DFT results

RPBE ΔSCF on r2SCAN+rVV10 geometries run on pristine RuAl (110) facet, surface Ru atom (bonded to H, 6 Al and 4 Ru, and to C and Pt of the adsorbate; 0.2 Å above the adsorbate-free surface's top heavy atom) beside intact adsorbed Pt(MeCp)Me3, coverage 1.00 per nm² (remark: its lab check passed, but had no case like this; partly dissociated, with a bond stretched by over 18%; at best metastable, as a reacted form is lower) finished: Ru 3d5/2 chemical shift referenced to the substrate's own Ru 3d5/2 line = 0.42 eV